{"formula": "CaLaPBr2", "sg": "P21/m", "case": "no spin", "xc": "r2SCAN+rVV10", "volume per atom [Å³ per atom]": 30}
{"formula": "monoclinic barium diselenide (BaSe2)", "sg": "No. 15", "xc": "G₀W₀@HSE06", "smallest direct quasiparticle gap from G0W0 on top of HSE06 [eV]": 2.52, "G0W0 offset of the lowest direct gap above the band gap (HSE06 starting point) [eV]": 0.06}
{"formula": "tetragonal Co2Al2Si", "sg": "No. 116", "xc": "r2SCAN meta-GGA", "calculated density [g/cm^3]": 5.36, "formation energy with respect to competing phases [meV per atom]": 177, "energy of cohesion [eV per atom]": 4.56, "electronic density of states at the Fermi level N(E_F) [per eV per atom]": 0.27}
{"formula": "CsMnO3", "sg": "Pbcm", "xc": "r2SCAN meta-GGA", "calculated density [g/cm^3]": 4.15, "formation energy with respect to competing phases [meV per atom]": 104, "energy of cohesion [eV per atom]": 4.28}